* CoGa2MnPt2Ti2 (P-4m2): r2SCAN ε_2^inter(0.5 eV) 27, ε_2^inter(0.75 eV) 15, ε_2^inter(1 eV) 23, ε_2^inter(1.25 eV) 21, ε_2^inter(1.5 eV) 23, ε_2^inter(2 eV) 19